First-principles data

When the etch step H2O2(g) → H2O (near the surface, with no covalent bond to it) + O (on a further Si and a further Si), with the surface's Si-Si parted (the first reaction of H2O2 near the Si-Ge back bond of (*Ge)2(*GeH)SiH; Ge in place of three of the site's Si neighbours) on Si(100)-(2×1), with one H on each dimer atom (1.18 nm² cell) is calculated with RPBE//r2SCAN+rVV10 (remark: not checked against measurements), the reactant adsorption energy before reaction (negative means binding) is 0.15 eV and the ΔE_rxn (separated reactants → product) is -3.95 eV.
When the etch step (*O)3HfF + HF(g) → (*O)2HfF2···*OH (HF adding across the Hf-O back bond; Hf in place of the reacting Si atom) on α-cristobalite SiO₂(101) surface with 4.9 single silanols/nm² (1.63 nm² slab model) is calculated with rev-vdW-DF2//r2SCAN+rVV10 (remark: not checked against measurements), the E_ads of the reactant (negative if bound) is -0.83 eV, the ΔE (separated reactants → product) is -0.79 eV and the ΔE_rxn (separated reactants → product, best site found) is -1.25 eV.